Computed values

Cs4KAu5 (P4/mmm)
functional: TASK
hole eff. mass (directional harmonic avg.): 0.437 mₑ

Ba2DyNbO6 (Fm-3m), Cl substituting for O, 16.7% Cl
functional: TASK
electronic density of states near the Fermi level (within about 0.4 eV): 0.548 states/eV per atom
spin polarization around the Fermi energy: -99.27 %
total spin magnetic moment of the cell: 4 Bohr magnetons
maximum atom-resolved spin moment: 4.569 Bohr magnetons

In2GaAl3As6 (P3m1), B(In) defect (site 2 of 2), 1 out of 8
functional: HSE06
calculated maximum bandgap in the neighbourhood of the Fermi energy: 1.168 eV
calculated electronic gap between occupied and empty levels: 1.168 eV

Sr2TaN3 (C2/c), (001) surface, 12.5 Å film
functional: HSE06
electron affinity: 1.84 eV